| Crystal | Symmetry | Functional | Formation enthalpy [eV/atom] |
|---|---|---|---|
| FeZnTe2 | P-4m2 | MACE-MPA-0 (machine-learned potential) | -0.1 |